According to r2SCAN+rVV10, the etch step (*O)SiF3 + HF(g) + NH3(g) → *OH + NH3(g) + SiF4(g) (HF breaking the last Si-O back bond, with NH3 as the proton's relay; once the site has reacted with 2 HF) on α-quartz SiO2(10-10) at 7.6 vicinal silanol groups/nm² (supercell cross-section 1.31 nm²) has a product O-H bond length (new bond) of 0.96 Å.